Simulation summary

Compound, Symmetry, System, Theory, Remark, Result
BaSr2NiS3O, C2/c, -, PBEsol+DMFT, -, largest local d moment surviving at long times in the paramagnet 1.919 μ_B; maximum short-time (τ = 0) d-shell moment 1.963 μ_B
Fe₆ZnGe, P4/mmm, -0.8% biaxial strain parallel to (001), PBEsol+DMFT, -, largest local d moment surviving at long times in the paramagnet 1.794 μ_B; maximum short-time (τ = 0) d-shell moment 2.324 μ_B
PtPd, P6₃/mmc, keeping the PtAu lattice, PBEsol+DMFT, -, largest local d moment surviving at long times in the paramagnet 0.123 μ_B; maximum short-time (τ = 0) d-shell moment 0.748 μ_B; mass enhancement m*/m 1.117
Cr₂FeAl, Pmmm, -, PBEsol+DMFT, -, largest local d moment surviving at long times in the paramagnet 0.536 μ_B; maximum short-time (τ = 0) d-shell moment 2.057 μ_B; mass enhancement m*/m 1.575
NbVCu₈, Cmmm, -, PBEsol+DMFT, -, largest local d moment surviving at long times in the paramagnet 0.358 μ_B; maximum short-time (τ = 0) d-shell moment 1.949 μ_B; mass enhancement m*/m 1.152
Fe₃CoB₂, Fmm2, -, PBEsol+DMFT, -, largest local d moment surviving at long times in the paramagnet 1.351 μ_B; maximum short-time (τ = 0) d-shell moment 2.120 μ_B; mass enhancement m*/m 2.436
Rh₂PtCoAl₄, R3̄m, -, PBEsol+DMFT, -, largest local d moment surviving at long times in the paramagnet 0.629 μ_B; maximum short-time (τ = 0) d-shell moment 1.422 μ_B; mass enhancement m*/m 1.685
BaNi₂Ge₂, Fmmm, -, PBEsol+DMFT, -, largest local d moment surviving at long times in the paramagnet 0.054 μ_B; maximum short-time (τ = 0) d-shell moment 0.980 μ_B; mass enhancement m*/m 1.171
Ta5VSe4, Cmmm, -, PBEsol+DMFT, -, largest local d moment surviving at long times in the paramagnet 0.217 μ_B; maximum short-time (τ = 0) d-shell moment 1.706 μ_B; mass enhancement m*/m 1.079
NbAl, P6₃/mmc, -, PBEsol+DMFT, -, largest local d moment surviving at long times in the paramagnet 0.093 μ_B; maximum short-time (τ = 0) d-shell moment 1.741 μ_B; mass enhancement m*/m 1.102
CrGeS₂, R3̄m, -, PBEsol+DMFT, not the ground state, largest local d moment surviving at long times in the paramagnet 2.899 μ_B; maximum short-time (τ = 0) d-shell moment 3.162 μ_B
CoPtSi₄, P4/mmm, at 3 gigapascals, PBEsol+DMFT, -, largest local d moment surviving at long times in the paramagnet 0.000 μ_B; maximum short-time (τ = 0) d-shell moment 1.276 μ_B; mass enhancement m*/m 1.041
Sr₂MnSnO₆, I4/m, -2.4% biaxial strain parallel to (001), PBEsol+DMFT, -, largest local d moment surviving at long times in the paramagnet 2.953 μ_B; maximum short-time (τ = 0) d-shell moment 3.151 μ_B
Hf₂ZrTa₃Fe₆, Cmmm, -, PBEsol+DMFT, -, largest local d moment surviving at long times in the paramagnet 0.593 μ_B; maximum short-time (τ = 0) d-shell moment 1.777 μ_B; mass enhancement m*/m 1.847
Nb₂CSTe, Cm, -, PBEsol+DMFT, -, largest local d moment surviving at long times in the paramagnet 0.070 μ_B; maximum short-time (τ = 0) d-shell moment 1.691 μ_B; mass enhancement m*/m 1.058
BaSr₂Mn₂O₈, R3m, -, PBEsol+DMFT, -, largest local d moment surviving at long times in the paramagnet 1.815 μ_B; maximum short-time (τ = 0) d-shell moment 2.299 μ_B